First-principles data

compound  case  method  r(Ta–Br) of the scissile bond [angstrom]  bond order (Mayer) of the Ta–Br bond broken on going from reactants to products  r(Al–N) of the scissile bond [angstrom]  bond order (Mayer) of the Al–N bond broken on going from reactants to products  Ta-N internuclear distance for the bond formed in going from reactants to products [angstrom]  Mayer bond order of the new Ta–N bond made by the reaction
transition state of the gas-phase ligand exchange TaBr5 + Al(N(CH3)2)3 → Ta(N(CH3)2)Br4 + Al(N(CH3)2)2Br  singlet PES, step 2/2  ωB97X-D3(BJ)  2.74  0.62  1.96  0.56  2.15  0.76